{"compound": "monoclinic KPS", "space_group": "P21/m", "method": "HSE06", "calculated band gap [eV]": 1.12}
{"compound": "trigonal Al2LaScSi2", "space_group": "P-3m1", "method": "PET-OMAD-S (machine-learned potential)", "lowest optical phonon at the zone centre (negative if imaginary) [cm⁻¹]": 102.0}
{"compound": "tetragonal HfTa5Ti2", "space_group": "I4/mmm", "method": "PBEsol", "density of states within about 0.2 eV of the Fermi level [states/eV per atom]": 1.720, "shear modulus (Hill average) [GPa]": 42.47, "Young's modulus (Hill average) [GPa]": 117.4, "elastic constant C11 [GPa]": 206.8, "elastic constant C12 [GPa]": 147.0, "elastic constant C13 [GPa]": 146.8}
{"compound": "CsAsTe2", "space_group": "R3m", "method": "PBEsol", "elastic constant C33 [GPa]": 60.74, "elastic constant C44 [GPa]": 18.74, "Poisson's ratio (Hill average)": 0.268, "longitudinal speed of sound in a polycrystal [km/s]": 3.119, "transverse speed of sound in a polycrystal [km/s]": 1.756, "elastic Debye temperature [K]": 179.0}